Calculations on VPd6In [P4/mmm] with hybrid DFT (HSE06) yield a density of states within about 0.2 eV of the Fermi level of 0.346 states/eV per atom, a spin polarisation near the Fermi level of 51.19 % and a largest spin moment on one atom of 1.526 μB.